Computed values

amorphous InGaZnO4 generated with a cooling rate of 3 K/ps, 24 Ga atoms, defect-free quenched configuration #1 | LAK on r2SCAN geometries (remark: such values missed their lab check; a learned potential made the glass) | all-site mean magnitude of C_Q (eQV_zz/h) for ⁷¹Ga 16.4 MHz | mean gallium-71 quadrupolar coupling magnitude C_Q for the 15 atoms with 4 oxygen nearest neighbours 18.7 MHz | mean gallium-71 quadrupolar coupling magnitude C_Q for the 9 atoms with 5 oxygen nearest neighbours 12.6 MHz